* α-Al$_2$O$_3$ in R$\bar{3}$c, no. 167, Pt$_\text{Al}$, q = -2, S = 1/2, approximately C1 symmetry: DD-PBE0 on HSE06 geometries (remark: this charge is never the stable one) net spin on all the Al atoms 0.01 electrons, net spin on all the O atoms 0.24 electrons, net spin on all the Pt atoms 0.74 electrons
* hexagonal La$_2$O$_3$, nearest-neighbor Al$_\text{La}$–V$_\text{O}$ pair, S = 1/2 center of charge -1 and roughly Cs symmetry, on the O site coordinated by 4 La at 2.39 Å on average: hybrid DFT (HSE06) net spin on all the Al atoms 0.00 electrons, net spin on all the La atoms 0.61 electrons, net spin on all the O atoms 0.39 electrons
* wurtzite GaN in P6$_3$mc, no. 186, nearest-neighbor Al$_\text{Ga}$–Mn$_\text{Ga}$ pair, q = -1, S = 5/2, approximately C1 symmetry: PBEsol on HSE06 geometries net spin on all the Al atoms 0.02 electrons, net spin on all the Ga atoms 0.16 electrons, net spin on all the Mn atoms 4.34 electrons, net spin on all the N atoms 0.48 electrons
* 2H-AlN, nearest-neighbor Ca$_\text{Al}$–Li$_\text{Al}$ pair, q = -2, S = 1/2, approximate Cs symmetry: r2SCAN on HSE06 geometries net spin on all the Al atoms 0.00 electrons, net spin on all the Ca atoms 0.04 electrons, net spin on all the Li atoms 0.00 electrons, net spin on all the N atoms 0.96 electrons
* 4H-SiC in P63mc, Al on Si's site next to C on Si's site, 4H polytype, charge 0, spin 1/2, on the quasi-cubic site of Si and the quasi-cubic site of Si, about C1 symmetry: hybrid DFT (HSE06) net spin on all the Al atoms 0.05 electrons, net spin on all the C atoms 0.92 electrons, net spin on all the Si atoms 0.03 electrons
* HfZrO$_4$ in Pc, no. 7, nearest-neighbor Al$_\text{Hf}$–Si$_\text{Hf}$ pair, spin-1/2 center of approximate C1 symmetry in the 0 charge state, polar o-phase, Hf and Zr ordered on alternate (001) planes: hybrid DFT (HSE06) (remark: a lower, rearranged state exists) net spin on all the Al atoms -0.01 electrons, net spin on all the Hf atoms 0.00 electrons, net spin on all the O atoms 1.02 electrons, net spin on all the Si atoms 0.00 electrons, net spin on all the Zr atoms -0.01 electrons
* α-quartz GeO2 in P3121, Al on Ge's site next to P on Ge's site, charge +1, spin 1/2, about C1 symmetry: hybrid DFT (HSE06) (remark: HSE06, which gave the structure, may spread the hole too far) net spin on all the Al atoms -0.01 electrons, net spin on all the Ge atoms -0.01 electrons, net spin on all the O atoms 1.02 electrons, net spin on all the P atoms 0.00 electrons